Calculated properties

* anatase titanium dioxide (I4₁/amd, #141), Co-for-Ti substitution (Co_Ti), charge -2, spin 3/2, about C2 symmetry, nucleus: Ti with 6 O at 1.83 to 2.00 Å, 3.76 Å from the atom with the most spin, mean of 2 alike: PBEsol on HSE06 geometries (remark: hardly checked against measurements for such a metal; another electronic state than HSE06's) A_iso(⁴⁷Ti) -0.55 MHz, A_dip(⁴⁷Ti) (A∥ = A_iso + 2A_dip) -0.22 MHz
* MgO (Fm-3m), Li on Mg's site next to Ti on Mg's site, charge 0, spin 1/2, about Cs symmetry, nucleus: Ti with 6 O at 1.97 to 2.13 Å, part of the defect and with the most spin: r²SCAN on HSE06 geometries (remark: transition-metal guests' couplings missed their lab check; much of the isotropic part may be the PAW potential's error; the orbital term is left out, and may be large; in a test radical the isotropic part was over 25% off the all-electron value) A_iso(⁴⁷Ti) 27.3 MHz